Simulation summary

| formula | symmetry | system | method | remark | result |
|---|---|---|---|---|---|
| C | Fd-3m | Al on C's site next to B on C's site, charge -1, spin 1/2, about C3v symmetry, nucleus: Al with 3 C at 1.78 Å and 1 B at 1.86 Å, part of the defect, 1.86 Å from the atom with the most spin | r²SCAN on HSE06 geometries | the isotropic part lacks core polarization | isotropic component of the aluminum-27 hyperfine interaction 189 MHz; b(²⁷Al) = (A_∥ − A_iso)/2 48.9 MHz |
| zinc-blende InP | F-43m | Be on In's site next to Mg on In's site, in its lowest form at each charge | r2SCAN | - | lowest principal elastic dipole moment at charge 0 (positive sign: defect expands the lattice) -8.9 eV; P_2 (q = 0), elastic dipole tensor eigenvalue with P_1 ≤ P_2 ≤ P_3 (positive for expansion) -4.4 eV; P_1 in the 0 charge state (elastic dipole principal values ordered P_1 ≥ P_2 ≥ P_3, positive for dilatation of the crystal) -1.6 eV |